DFT results

BaOsF₆ in R3̄ by HISS (remark: doubtful) → direction-averaged hole mass m_h (harmonic mean) 7.273 mₑ
In₂GaAl₂N₅ in I4̄m2 by GGA-PBEsol → direction-averaged hole mass m_h (harmonic mean) 0.370 mₑ, isotropic shear modulus μ (Hill approximation) 81.03 GPa, modulus of elasticity (Hill average) 209.7 GPa, elastic constant C11 309.3 GPa, elastic constant C12 61.33 GPa